1. bare ruthenium (0001) substrate, band of the rock of CH3 bonded to O (mixed with the up-and-down vibration of H bonded to three Ru; 2 modes per cell) at the reacting site before the step OMe* + H* → MeOH (earlier: MeOH dissociates at a bond to H), 1.0 nm² cell: rev-vdW-DF2 (remark: not checked against measurements) infrared band strength per cell for out-of-plane polarisation 0.0 km/mol
2. free-standing (010) slab of polar orthorhombic (Pca21) ZrO$_2$ with 6 cation layers, polar axis c, with 2 HF taken up on each face per 27 Å² cell: HSE06 on r2SCAN+rVV10 geometries (remark: not checked against measurements) surface energy (mean of both faces, relative to the crystal and free HF at 0 K) -0.74 J/m², ΔE vs. bulk m-phase (P21/c) and free HF at 0 K -144.6 meV per cation, energy of the parent bulk crystal relative to the bulk monoclinic (P21/c) phase 62.7 meV per cation, ΔE$_{ads}$ per HF vs. the bare slab (exothermic if negative) -2.082 eV
3. gas-phase dissociation Rh(NMe2)⁺ → Rh⁺ + NMe2: ωB97M-V//ωB97X-D3(BJ) (remark: not checked against measurements; a ground state's spin is unsure; an atom's spin-orbit lowering may be too small) 0 K dissociation energy 2.67 eV
4. bcc Mo symmetric tilt Σ9 (221)/[1$\bar{1}$0] GB with Mg solute, substituting for Mo 2.7 Å from the boundary plane, one solute atom per 0.89 nm²: r2SCAN (remark: this method missed its lab check) segregation energy ΔE$_{seg}$ from a bulk Mo substitutional site (negative if bound) -0.28 eV
5. OH⁻-induced splitting of Si(OH)$_2$F-OSi(OH)$_3$ (SiO$_2$ model cluster) at its Si–O bond under aqueous conditions, 2 further explicit waters, etchant at 1 mol/L, an alternative to the lowest path found, associative path: ωB97M-V/SMD//B3LYP-D4 (remark: this method missed its lab check) Gibbs free energy barrier at 25 °C (largest rise from the reactants or any preceding minimum) 42.1 kJ/mol
6. gas-phase dissociative ionization e⁻ + GeF4(NCMe) → GeF3(NCMe) + F⁺ + 2 e⁻, NCMe: acetonitrile: r2SCAN-D4//ωB97X-D3(BJ) (remark: not checked against measurements) thermochemical reaction threshold ΔE(0 K) 22.66 eV
7. SiO$_2$/Si$_{0.75}$Ge$_{0.25}$(001) strained to Si, Si atom (bonded to 3 O at 1.64 to 1.65 Å and 1 Si at 2.62 Å; 1.3 Å from the defect's centre; 3.1 Å into the amorphous SiO2 from the interface) at an O vacancy (charge 0; 3.0 Å into the amorphous SiO2 from the interface) in a stack: PBEsol ΔSCF on HSE06 geometries (remark: atoms' shifts narrowly missed their lab check; one small model of the interface; the alloy is an ordered stand-in; a final state kept from drawing electrons into an empty level; the frozen core made Si's shifts 12% too large in test molecules; includes this model's interface dipole) shift in the silicon 2p core-electron binding energy from its mean inside the pristine Si$_{0.75}$Ge$_{0.25}$ 3.41 eV, Si 2p binding energy shift due to initial-state effects, relative to the line averaged over the Si$_{0.75}$Ge$_{0.25}$ interior before the defect is introduced 1.75 eV, screening part of ΔBE(Si 2p) vs. avg. BE inside defect-free Si$_{0.75}$Ge$_{0.25}$ 1.66 eV
8. amorphous multicomponent oxide with In, Ga and Zn cations in a mole ratio of 5:1:6, 12 non-hydroxyl O atoms (those within 4 Å of the defect) at interstitial H (charge +1; as a hydroxyl; nearest metals Zn at 2.3 Å, In at 2.4 Å, In at 2.5 Å, Zn at 2.6 Å and In at 3.0 Å): r2SCAN (remark: not checked against measurements; a learned potential made the glass; without the cell's charged background, about 0.2 eV higher per unit of positive charge) average defect-induced change in the initial-state O 1s binding energy of the same atoms 0.12 eV
9. InAs (space group F-43m) doped with Si to 1.1×10²¹ cm⁻³ (6.25% substitution of In), periodic array of neutral dopants, at the undoped r2SCAN+rVV10 lattice, no spin-orbit coupling: TASK on r2SCAN geometries (remark: not checked against measurements) doping-induced valence band edge shift (aligned at the host cores) -0.116 eV, spectral weight retained by the valence band edge 95 %, percentage contribution of silicon to the valence band maximum (VBM) 0.5 %, shift of the conduction band minimum on doping, referenced to the host atomic cores -0.238 eV, conduction-band-edge spectral weight after doping 96 %, Si-projected weight of the conduction-band edge 4.0 %
10. clean (100) surface of MgO, N atom (bonded to 2 C and Ti) of intact adsorbed Ti(NMe2)4, coverage 0.71 per nm²: HSE06 ΔSCF on r2SCAN+rVV10 geometries (remark: not checked against measurements) N 1s core-electron binding energy shift ΔCEBE relative to N with 2 C and Ti as bonded neighbours in Ti(NMe2)4 vapour -0.79 eV
11. amorphous In-Ga-Zn oxide (In:Ga:Zn = 1:2:1), O atom (bonded to 2 In and 1 Zn at 1.91 to 2.09 Å), defect-free, quenched sample 4: HSE06 on r2SCAN geometries (remark: such values missed their lab check; a learned potential made the glass) ¹⁷O C_Q 6.07 MHz
12. amorphous InGaZnO4, In atom (bonded to 5 O; 3.50 Å from the defect) at interstitial H (charge -1; as a hydroxyl; nearest metals Ga at 2.4 Å, Ga at 2.6 Å, Zn at 2.9 Å, In at 2.9 Å and Zn at 3.0 Å): r2SCAN (remark: such values missed their lab check, which had only other elements; a learned potential made the glass; it may ionize in a larger cell; metals trap two of the electrons, and in HSE06 such forms are almost never as stable as charge +1; includes a lasting rearrangement of the glass) nuclear quadrupole interaction constant C_Q(¹¹⁵In) 76 MHz, quadrupolar asymmetry parameter η$_Q$ 0.59
13. amorphous multicomponent oxide with In, Ga and Zn cations in a mole ratio of 1:1:2, In atom (with a share of the trapped electrons; neighbours O at 2.16, 2.19, 2.30, 2.56 and 2.57 Å; nearest metal Zn at 2.77 Å; 2.01 Å from the defect) at an O vacancy (charge 0; the missing O was bonded to 2 In and 2 Zn; nearest metals Zn at 1.7 Å, In at 2.0 Å, In at 2.1 Å, Zn at 2.4 Å and In at 3.2 Å): HSE06 ΔSCF on r2SCAN geometries (remark: not checked against measurements; a learned potential made the glass) core-electron binding energy shift ΔCEBE of In 3d from the In mean in the defect-free film -0.21 eV
14. 2×1 reconstruction of the Si$_{0.5}$Ge$_{0.5}$ (100) surface terminated with one hydrogen per dimerized atom, reaction Ru(tmm)(CO)3 → Ru(tmm)(CO)2* + CO (Ru(tmm)(CO)3 = tricarbonyl(trimethylenemethane)ruthenium), 1.22 nm² cell, gas at 10 Pa: transition-state theory on ωB97M-V//r2SCAN+rVV10 (remark: r2SCAN+rVV10 missed its lab check on sticking probabilities; one random arrangement of the alloy; with estimated vibrations) log k (base 10, k in s⁻¹) for the surface reaction from the adsorbed state at 250 °C -5.2
15. non-crystalline In$_2$O$_3$, O atom (bonded to 4 In at 2.09 to 2.16 Å), defect-free, quenched sample 4: r2SCAN (remark: such values missed their lab check; a learned potential made the glass) ¹⁷O C_Q 1.57 MHz, quadrupolar asymmetry parameter η$_Q$ 0.69
16. Mg-Mo co-doped wurtzite GaN with 12.5% Mg and 4.17% Mo on the cation sites, stress-free, one quasi-random Ga40Mg6Mo2N48 cell: r2SCAN+rVV10 (remark: not checked against measurements) ε$_⊥$(0) relative to c at fixed strain 10.71, c-axis static dielectric constant, strain-clamped 12.56